DFT-r2SCAN run on V₄MnIr (space group #156) finished: volume = 13.2 Å³/atom
PBEsol+DMFT at 600 K with a fixed double counting, paramagnetic run on MnFeRu₂ (space group #40), double counting: fixed, bands: pbesol, kelvin: 600 finished: paramagnet's gap by DMFT = 0.0 eV, mass enhancement by DMFT = 1.52, electronic heat capacity coefficient γ by DMFT, per formula unit = 13.8 mJ/(mol K²), paramagnet's largest lasting local moment along one axis by DMFT = 0.59 μB, largest instantaneous local moment along one axis by DMFT = 2.22 μB
DFT-r2SCAN run on NiMo₆S₈ (space group #2) finished: bulk modulus = 76 GPa
r2SCAN+rVV10 run on TlAgPb₂Te₂ (space group #156) finished: magnetic moment = 0.00 μB/atom
r2SCAN+U run on V3O4 (space group I41md) finished: largest atomic moment = 1.81 μB, magnetisation = 0.00 T, lead of parallel spins over the best other order = -68 meV per magnetic atom
rev-vdW-DF2 run on La3CuS5 (space group P63/mcm) finished: volume = 22.1 Å³/atom
DFT-r2SCAN run on SrZnBeN₂ (space group #69) finished: density = 4.58 g/cm³, energy above competing phases = 90 meV/atom, cohesive energy = 4.07 eV/atom
DFT-r2SCAN run on Zr2TiO6 (space group P21/c) finished: formation energy = -3.57 eV/atom
r2SCAN+U run on CuO (cupric oxide) (space group #127) finished: magnetic moment = 0.25 μB/atom
DFT-r2SCAN run on Cd₂Sn₃S₄ (space group #166) finished: formation energy = -0.16 eV/atom
DFT-r2SCAN run on CaIr₂O₅ (space group #11) finished: volume = 11.4 Å³/atom
r2SCAN+rVV10 run on BaMgS₂ (space group #62) finished: volume = 24.8 Å³/atom